Calculated properties

Cu3IrTa4 in Pmmm, +2.25% strain applied along the [010] axis
functional: SevenNet-0 (machine-learned potential)
volume: 15.4 Å³/atom

Au2PtLa in C2/c, P = 3 GPa
functional: r2SCAN
volume: 21.1 Å³/atom

Al2Ru in I4/mmm, +0.5% strain applied along the [001] axis
functional: PBEsol
volume: 13.7 Å³/atom

Ni3B2 in Immm, -2% strain applied along the [001] axis
functional: PET-OMat-S (machine-learned potential)
volume: 8.5 Å³/atom

Ge4Si7C in P3m1
functional: HISS
volume: 19.0 Å³/atom

Zn2SiSe4 in Fd-3m
functional: PET-OMat-S (machine-learned potential)
volume: 21.8 Å³/atom

Ag8Ge in I4/mmm
functional: r²SCAN+rVV10+SOC
volume: 16.9 Å³/atom

SnSi6C3Ge4 in Cm, +1.5% strain applied along the [100] axis
functional: PBEsol
volume: 16.2 Å³/atom